compound, symmetry, case, theory, remark, surface energy [J/m2]
Au4Ag3, Immm, "(001) surface plane, 10.0 Å thick film", r²SCAN, -, 1.11
zircon-type scandium orthovanadate, -, "(110) surface plane, 4.8 Å thick film", BLYP, doubtful: it includes the strain energy of another functional's geometry, 0.55
fcc Ir, Fm-3m, "(311) surface, 3.5 Å film", MEAM (force field), -, 3.03
CdC4N2H4Cl2, C2/m, "(100) surface plane, 5.8 Å thick film", HSE06, -, 0.05